Q: What does r2SCAN+rVV10//rev-vdW-DF2 give for SiH<sub>3</sub>SiH<sub>2</sub> adsorbed on the silicon-terminated (112) face of tetragonal MoSi<sub>2</sub> already carrying 16.9 silicon adatoms per square nanometer (slab cell with a surface area of 1.24 nm²) (remark: the same calculation in rev-vdW-DF2 missed its lab check on clean surfaces; the surface itself rearranges; the layer rearranges into a lower form than its reference; the layer has a lower arrangement that the search missed)?
A: The formation energy ΔE<sub>f</sub> with respect to gaseous SiH<sub>4</sub> and H<sub>2</sub> is -1.08 eV and the change in E<sub>ads</sub> with respect to the pristine surface (positive = less strongly bound) is -0.12 eV.

Task: estimate the rev-vdW-DF2 result for atomic Ni adsorbed on Al/Ni-terminated NiAl(110) precovered with 7.5 Al(CH3) per nm² (slab cell with a surface area of 0.94 nm²) (remark: this method missed its lab check on clean surfaces).
Answer: formation energy referenced to solid Ni -0.46 eV and change in E<sub>ads</sub> with respect to the pristine surface (positive = less strongly bound) -1.42 eV

Q: What does optB88-vdW//rev-vdW-DF2 give for MoO on Si-precovered Mo(321) (16.2 Si/nm²) (slab cell with a surface area of 1.11 nm²) (remark: the same calculation in rev-vdW-DF2 missed its lab check on clean surfaces)?
A: The formation energy referenced to solid Mo and gas-phase H<sub>2</sub>O and H<sub>2</sub> is -0.87 eV and the change in E<sub>ads</sub> with respect to the pristine surface (positive = less strongly bound) is 0.71 eV.

Q: What does RPBE//rev-vdW-DF2 give for the Ru(CH<sub>3</sub>C(O)CHC(CH<sub>2</sub>)O) surface species on the (10-15) facet of Ru (remark: the same calculation in rev-vdW-DF2 missed its lab check)?
A: The ΔE<sub>f</sub> [Ru(s), CH<sub>4</sub>(g), H<sub>2</sub>O(g), H<sub>2</sub>(g) reference] is 5.78 eV.

Task: estimate the optB88-vdW//rev-vdW-DF2 result for CH<sub>3</sub>C(O)CHC(CH<sub>2</sub>)O adsorbed on the (010) surface of NiSi with mixed Ni/Si termination (lattice parameters b < a < c) (remark: the same calculation in rev-vdW-DF2 missed its lab check).
Answer: E<sub>f</sub> [CH<sub>4</sub>(g)/H<sub>2</sub>O(g)/H<sub>2</sub>(g) reference] 2.86 eV

Task: estimate the optB88-vdW//rev-vdW-DF2 result for Al(CH<sub>3</sub>CH(CH<sub>2</sub>)CH<sub>3</sub>)2 on the Al termination of Al<sub>3</sub>Ti(110) (remark: the same calculation in rev-vdW-DF2 missed its lab check; some starts fell apart, so it may be short-lived).
Answer: formation energy referenced to solid Al and gas-phase CH<sub>4</sub> and H<sub>2</sub> 3.85 eV

Q: What does optB88-vdW//rev-vdW-DF2 give for Ru(PF<sub>3</sub>) adsorbate on Ru/Si-terminated RuSi(110) in the CsCl structure (remark: the same calculation in rev-vdW-DF2 missed its lab check)?
A: The ΔE<sub>f</sub> [Ru(s), HF(g), PH<sub>3</sub>(g), H<sub>2</sub>(g) reference] is -1.44 eV.

Task: estimate the r2SCAN meta-GGA result for H interstitial close to the Si(001)/Si<sub>4</sub>O<sub>5</sub>N<sub>2</sub> interface (2.5 Å into the Si from interface 2, bonded to 2 Si at charge +1, bonded to 1 Si at charge -1, Fermi level at the VBM of Si, against H2 molecules) (remark: one site in one model; its depth differs with its charge; not checked against measurements).
Answer: ΔH<sub>f</sub> (q = +1) 0.73 eV and ΔH<sub>f</sub> (q = -1) 1.61 eV

Q: What does RPBE//rev-vdW-DF2 give for Ru(CH3)Cl(CO)3 adsorbed on Al-terminated RuAl(100) (remark: the same calculation in rev-vdW-DF2 missed its lab check; some starts fell apart, so it may be short-lived)?
A: The formation energy w.r.t. Ru(s) + CH<sub>4</sub>(g) + H<sub>2</sub>O(g) + HCl(g) + H<sub>2</sub>(g) is 5.17 eV.

Q: What does HISS give for interstitial oxygen in amorphous indium gallium oxide (In:Ga = 1:5) (at a site where it rests at charge 0 as a peroxide ion, with O bonded to Ga at 1.85 Å, Ga at 2.34 Å, and O bonded to Ga at 1.96 Å, In at 2.18 Å, Fermi level at the conduction band minimum, against ½O2) (remark: a learned potential made the glass; not checked against measurements, and a related check on crystals missed; a single hole may be bound too weakly; one site in one model; includes a lasting rearrangement of the glass)?
A: The charged-state formation energy (q = -1) is -0.48 eV.

Task: estimate the rev-vdW-DF2 result for C2 adsorbed on Si-terminated tetragonal WSi2(112) (remark: this method missed its lab check).
Answer: formation energy ΔE<sub>f</sub> with respect to gaseous CH<sub>4</sub> and H<sub>2</sub> 4.04 eV

Q: What does r2SCAN+rVV10//rev-vdW-DF2 give for BHN(C(CH<sub>3</sub>)(NCH<sub>3</sub>))(CH<sub>3</sub>)/Co(0001) (remark: the same calculation in rev-vdW-DF2 missed its lab check)?
A: The ΔE<sub>f</sub> [BH<sub>3</sub>(g)/NH<sub>3</sub>(g)/CH<sub>4</sub>(g)/H<sub>2</sub>(g) reference] is 2.04 eV.